First-principles data

## a 6-atom In cluster on Si(100)-(2×1), with one H on each dimer atom, lowest form found, unreacted with the surface
DFT-PBEsol results
remark: the same calculation in r2SCAN+rVV10 missed its lab check; a larger cell may hold a lower, longer shape; rests on an intact structure that is metastable against reacting with the surface; a cluster came too near its periodic image; the flat form isn't level
Eb/n relative to isolated adatoms (positive = attractive): 0.47 eV
adatom detachment energy (one atom, final state an isolated adatom): 1.16 eV
cluster binding energy per atom with respect to atoms in vacuum (> 0 if bound): 1.92 eV
splitting energy into 4-atom + 2-atom adsorbed clusters: 1.44 eV
splitting energy into 3-atom + 3-atom adsorbed clusters: 1.46 eV

## a 2-atom Co cluster on TiN(111), with a full layer of O in the places of the next N, lowest form found, unreacted with the surface
r2SCAN+rVV10 results
remark: this method missed its lab check; its magnetic state differs between methods; an idealized termination
Eb/n relative to isolated adatoms (positive = attractive): -0.17 eV
adatom detachment energy (one atom, final state an isolated adatom): -0.35 eV
cluster binding energy per atom with respect to atoms in vacuum (> 0 if bound): 2.68 eV